First-principles data

compound & symmetry & method & density [g/cm³] & energy above competing phases [meV/atom] & cohesive energy [eV/atom] \\
\hline
NH₄InSeS & I2₁2₁2₁ & r²SCAN+rVV10 & 3.15 & -12 & 3.31 \\
Cu₆SeS₂ & Fd3̄m & DFT (r2SCAN) & 6.33 & 160 & 3.57 \\